First-principles data

Within MACE-MPA-0 (machine-learned potential), Y2LuScO6 (R3) is found to have an enthalpy of formation of -3.71 eV per atom. The (11-20) surface of trigonal tin lead silicide Sn2Pb3Si3 (P3m1, #156) (film thickness 4.4 Å) was studied in PBEsol (remark: doubtful: it includes the strain energy of another functional's geometry), where its surface formation energy equals 0.38 J/m². Within PBE+D3(BJ), a two-dimensional crystal of trigonal TiSSe (P3m1, #156) (5-layer) is found to have a cleavage energy of 0.56 J/m². The (100) surface of orthorhombic iridium platinum germanide IrPtGe2 (Pmn21, #31) (film thickness 3.7 Å) was studied in r2SCAN, where its electron work function equals 4.94 eV. Within PBE, the (010) surface of orthorhombic Ru2PAs (Pmc21, #26) (film thickness 13.0 Å) is found to have a mean NN distance of 2.296 angstrom, a film thickness t from the outermost nuclear positions of 11.69 angstrom and a shortest interatomic distance of 2.197 angstrom. Neutral In on the Al site (site 3 of 3) in monoclinic indium gallium aluminum antimonide In2Ga2Al3Sb7 (Cm, #8) (supercell size: 42 atoms) was studied in PBEsol (remark: doubtful: it relaxed to a cell whose proportions differ from the given one's by over 8%), where its calculated energy gap between occupied and unoccupied states equals 0.042 eV. Within PBE+D3(BJ), Al4Sb3Bi (Pmm2) is found to have a transverse acoustic velocity vT in polycrystalline form of 2.473 km/s and a Debye characteristic temperature from elastic data of 263.9 K. Within PBE, rhombohedral indium gallium arsenide InGa3As4 (R3m, #160) is found to have a lattice parameter along the a axis of 4.145 angstrom and a lattice parameter c of 40.69 angstrom. Within PBE, orthorhombic yttrium niobium silicide YNbSi4 (Amm2, #38) is found to have an enthalpy of formation of -0.49 eV per atom. The (010) surface of monoclinic Ga2Se3 (film thickness 11.7 Å) was studied in PBE0@PBE, where its electron affinity χ equals 3.43 eV. Within PBE, rhombohedral aluminum indium oxide AlInO3 (R3c, #161) is found to have a volume per atom of 10.6 Å³/atom. A two-dimensional crystal of GeS was studied in HSE06@PBE, where its electron affinity χ equals 3.05 eV.